Computed values

amorphous In-Ga-Zn oxide (In:Ga:Zn = 2:1:3), Zn atom (bonded to 4 O; 3.53 Å from the defect) at interstitial H (charge -1; as H on metal; nearest metals In at 1.9 Å, In at 2.0 Å, In at 3.0 Å, Zn at 3.5 Å and Zn at 3.6 Å) by LAK on r²SCAN geometries (remark: such values missed their lab check; a learned potential made the glass; usually not the lowest form at this charge; includes a lasting rearrangement of the glass) → quadrupole coupling C_Q of ⁶⁷Zn 27.9 MHz
a-In–Ga–Zn–O with cation ratio In:Ga:Zn = 1:1:4, Zn atom (neighbours O at 1.97, 2.00 and 2.00 Å; H at 1.67 Å; nearest metal Zn at 3.02 Å; 1.67 Å from the defect) at an O vacancy holding two H (charge 0; as two H on metals; the missing O was bonded to 2 In and 2 Zn; nearest metals In at 2.0 Å, Zn at 2.1 Å, Zn at 2.2 Å, In at 2.9 Å and Ga at 3.1 Å) by LAK ΔSCF on r²SCAN geometries (remark: not checked against measurements; a learned potential made the glass) → core-level Zn 2p binding-energy shift (relative to its element's mean in the defect-free film) 0.28 eV